compound & symmetry & case & theory & outward relaxation of surface Se atoms relative to the slab center [angstrom] \\
\hline
HfSe2S & P21/m & (100) surface, ending in Se over Hf & r2SCAN+rVV10 & 0.05 \\